Simulation summary

We ran HSE on 2H-copper aluminum dioxide (#194) (under biaxial strain of -1% in the (0001) plane) and found that its calculated band-gap energy is 3.53 eV.
We ran RPBE on KLaTi2O6 (P4/mmm) (P4/mmm order with 67% unlike pairs) and found that its calculated band-gap energy is 1.94 eV.
When YScGa2O6 (P-3m1) (+3% biaxial strain in the (10-10) plane) is calculated with revTPSS, the calculated band-gap energy is 2.52 eV.
We ran GGA-PBEsol on Co2CuAl3 (#12) ((001) in-plane biaxial strain of -3.6%, no out-of-plane cell relaxation) and found that its calculated band-gap energy is 0.00 eV.
We ran GW (G0W0@LDA) on tetragonal PbTiO3 (P4mm) and found that its calculated band-gap energy is 3.19 eV.
When YGa2AlN4 (#111) is calculated with DFT-LDA, the calculated band-gap energy is 1.55 eV.
We ran r²SCAN on orthorhombic barium metatitanate (under biaxial strain of -1.6% in the (001) plane) and found that its calculated band-gap energy is 2.53 eV. In experiments on BaTiO3 (P4mm), the band gap is 3.2 eV (undoped).
When SnCdO2 (#11) is calculated with PBEsol0, the calculated band-gap energy is 1.80 eV.
When β-gallium sesquioxide (#12) is calculated with GGA-PBE, the calculated band-gap energy is 2.01 eV. Experimentally, Ga2O3 (C2/m) has a band gap of 4.9 eV (monoclinic).
When Li2AgF3 (#193) is calculated with HSE06@PBE, the calculated band-gap energy is 3.25 eV.
When In2PBr (#187) (under 1 GPa pressure) is calculated with HSE06@PBE, the calculated band-gap energy is 0.75 eV.
We ran rev-vdW-DF2 on germanium(II) fluoride (GeF2) (#225) and found that its calculated band-gap energy is 3.82 eV.